Simulation summary

When ZnMgCa (P2<sub>1</sub>/c, no. 14) is calculated with r2SCAN meta-GGA, the density of states at the Fermi level is 0.59 per eV per atom.